Computed values

Within r2SCAN meta-GGA, FeNdGe2 in #2 is found to have a resistivity times mean free path along worst axis of 49.0 ×10⁻¹⁶ Ω m².

WFe14Al in P4/mmm was studied in r2SCAN meta-GGA, where its site moments (W) equals -0.72 μB and its site moments (Al) equals -0.14 μB.

Within r2SCAN meta-GGA, PdCsH3 in #194 is found to have a field gradient Vzz (Cs) of 9.00 ×10²¹ V/m², a field gradient's asymmetry (Cs) of 0.00, a quadrupole coupling size (Cs) of 0.746 MHz, a highest NQR line (Cs) of 0.160 MHz, a field gradient Vzz (Pd) of -8.78 ×10²¹ V/m² and a field gradient's asymmetry (Pd) of 0.00.

Hf4AgTe8 in #216 was studied in r²SCAN+rVV10, where its plasma frequency equals 2.10 eV, its rms Fermi velocity equals 3.85 ×10⁵ m/s and its resistivity times mean free path equals 43.8 ×10⁻¹⁶ Ω m².

Within r2SCAN meta-GGA, NbTi2As2 in #127 is found to have a permittivity at 633 nm (ε1) of 0.58 and a permittivity at 633 nm (ε2) of 19.

ReSr2NaN4 in #11 was studied in r²SCAN+SOC, where its valence spin splitting equals 0.00 meV, its valence spin splitting coefficient α equals 0.00 eV Å, its conduction spin splitting equals 0.00 meV and its conduction spin splitting coefficient α equals 0.00 eV Å.

InNaGe2O6 in #15 was studied in r2SCAN meta-GGA, where its bulk modulus equals 86 GPa.

ZrPbCl6 in #12 was studied in r²SCAN+rVV10, where its mean Bader charge (Pb) equals 1.39 e, its mean Bader charge (Zr) equals 2.45 e and its mean Bader charge (Cl) equals -0.64 e.

Within r²SCAN+U, Ga2NiTeO6 in #15 is found to have a mean spins with what they induce (Ni) of 2 μB.

Sn2GeF6 in P-1 was studied in r2SCAN meta-GGA, where its field gradient Vzz (Ge) equals -17.4 ×10²¹ V/m², its field gradient's asymmetry (Ge) equals 0.19, its quadrupole coupling size (Ge) equals 82.4 MHz and its highest NQR line (Ge) equals 13.7 MHz.

Zn4Au9Ag2 in #164 was studied in r2SCAN meta-GGA, where its mean Bader charge (Ag) equals 0.21 e, its mean Bader charge (Au) equals -0.33 e and its mean Bader charge (Zn) equals 0.64 e.

ordered Mg0.5Cd0.5In2Se4 in #160 was studied in r²SCAN+rVV10, where its mean Bader basin volume (Mg) equals 6.0 Å³, its mean Bader basin volume (Cd) equals 22.2 Å³, its mean Bader basin volume (In) equals 18.0 Å³ and its mean Bader basin volume (Se) equals 32.8 Å³.

Within r²SCAN+SOC, C34H30O8 in #2 is found to have a valence spin splitting of 0.00 meV, a valence spin splitting coefficient α of 0.00 eV Å, a conduction spin splitting of 0.00 meV and a conduction spin splitting coefficient α of 0.00 eV Å.

ZnScLa in #129 was studied in r2SCAN meta-GGA, where its electrons per atom (filled shells, La 5d) equals 2.5, its band centre from the Fermi level (filled shells, La 5d) equals -1.21 eV, its electrons per atom (filled shells, La 4f) equals 0.1, its band centre from the Fermi level (filled shells, La 4f) equals -0.84 eV, its electrons per atom (filled shells, Sc 3d) equals 1.9 and its band centre from the Fermi level (filled shells, Sc 3d) equals -1.15 eV.

Within r2SCAN meta-GGA, Mo2Sc2C3 in #12 is found to have a mean interband ε2 from 800 to 2500 nm of 29.

YI2 in #160 was studied in r²SCAN+rVV10, where its theoretical band gap equals 0.64 eV.